| crystal | symmetry | case | functional | remark | result |
|---|---|---|---|---|---|
| CsLaIn2Cl6 | R3 | - | GGA-PBEsol | - | hole mass (harmonic mean over directions) 1.288 m_e; shear modulus (Hill average) 1.94 GPa; Young's modulus (Hill average) 5.53 GPa; elastic constant C11 19.90 GPa; elastic constant C12 17.76 GPa |
| MgIn2Se2Te2 | C2, No. 5 | - | r²SCAN | doubtful | hole mass (harmonic mean over directions) 0.331 m_e |
| LiLuO2 | I41/amd | - | r²SCAN | - | hole mass (harmonic mean over directions) 0.942 m_e |
| CaBiSe2Br | C2/m, No. 12 | - | N12 | - | hole mass (harmonic mean over directions) 1.863 m_e |
| CN | Pnnm, No. 58 | 4 GPa | r²SCAN | - | hole mass (harmonic mean over directions) 0.618 m_e |
| Cd5S3Te2 | Imm2, No. 44 | +0.75% (010) biaxial strain | GGA-PBEsol | doubtful: the gap is so narrow that the bands may be inverted | hole mass (harmonic mean over directions) 0.414 m_e |
| NaCdF3 | Pm-3m, No. 221 | - | r2SCAN+rVV10 | doubtful | hole mass (harmonic mean over directions) 0.989 m_e |
| CaIn2Te4 | I422, No. 97 | (001) biaxial strain, ε∥ = -4.5%, ε⊥ = 0 | GGA-PBEsol | - | hole mass (harmonic mean over directions) 0.367 m_e; energy relative to the unstrained cell 32.12 meV/atom; mean in-plane stress, positive in tension -3.787 GPa |
| Au2GeSe3 | Cmc2_1, No. 36 | -0.75% (100) biaxial strain | DFT-LDA | - | hole mass (harmonic mean over directions) 0.820 m_e |
| C2H5O3Re | P2_1/c, No. 14 | 3 GPa | SG4 | doubtful | hole mass (harmonic mean over directions) 4.800 m_e |
| Mg2ScBiO6 | R3, No. 146 | - | mBJ | doubtful | hole mass (harmonic mean over directions) 3.131 m_e |
| Ag2GeSiTe4 | Aem2, No. 39 | - | r²SCAN | - | hole mass (harmonic mean over directions) 0.533 m_e; energy relative to the Fmm2 order 39.84 meV/atom |
| Bi2SbGaS6 | R3m, No. 160 | - | rVV10 | - | hole mass (harmonic mean over directions) 0.791 m_e |
| NaLiZnTe2 | P3m1, No. 156 | +3% (0001) biaxial strain | GLLB-SC | - | hole mass (harmonic mean over directions) 0.448 m_e |
| La2TaNbO8 | C2, No. 5 | (100) biaxial strain, ε∥ = +1.6%, ε⊥ = 0 | r²SCAN | doubtful | hole mass (harmonic mean over directions) 1.796 m_e |
| LiAuBr2 | R-3m, No. 166 | - | r²SCAN | - | hole mass (harmonic mean over directions) 1.314 m_e |
| MgHg2S3 | Cm, No. 8 | Cm configuration | DFT-LDA | - | hole mass (harmonic mean over directions) 0.197 m_e |
| Pb3Cd2S5 | I4/mmm, No. 139 | - | r²SCAN | - | hole mass (harmonic mean over directions) 0.262 m_e |
| CdI2-type NiO2 | - | - | optB86b-vdW | doubtful: it relaxed to a cell whose proportions differ from the given one's by over 8% | hole mass (harmonic mean over directions) 3.373 m_e |
| Mg3ZnSTe3 | R3m | - | r²SCAN | - | hole mass (harmonic mean over directions) 0.393 m_e; median energy of the optical transitions 5.586 eV |
| VS2H | R3m, No. 160 | +3% [1-100] uniaxial strain | DFT-LDA | - | hole mass (harmonic mean over directions) 1.880 m_e |
| C4H5N3O2 | P1 | at 6 GPa | r2SCAN+D3(BJ)-ATM | - | hole mass (harmonic mean over directions) 1.436 m_e |
| Na2Li2SrP2 | R-3m | - | GGA-PBEsol | doubtful | hole mass (harmonic mean over directions) 0.403 m_e |
| Rb2PdH6 | Fm-3m, No. 225 | +0.5% (001) biaxial strain | MGGAC | doubtful | hole mass (harmonic mean over directions) 4.493 m_e |